Simulation summary

Task: estimate the DFT (r2SCAN) result for a neutral Si vacancy (next to 6 Hf and 3 Pd) in HfPdSi (space group P21/m) (36-atom cell).
Answer: density of states within about 0.4 eV of the Fermi level 0.346 states/eV per atom

Task: estimate the r2SCAN+SOC result for a neutral zinc vacancy defect (Vac_Zn) (site 3 of 3) in tetragonal ScAu4Zn3 intermetallic (space group #123) (32-site supercell).
Answer: density of states within about 0.4 eV of the Fermi level 0.359 states/eV per atom

Q: What does DFT (r2SCAN) give for orthorhombic Ni7SiAl8 (space group #65) (pair in the middle configuration)?
A: The density of states within about 0.4 eV of the Fermi level is 0.315 states/eV per atom and the interaction energy of the pair (negative for attraction) is 0.354 eV.

Q: What does DFT (r2SCAN) give for Hg substituting for Al (4-fold site) in RuPtAl4 (space group R-3m) (1 in 16)?
A: The density of states within about 0.4 eV of the Fermi level is 0.399 states/eV per atom.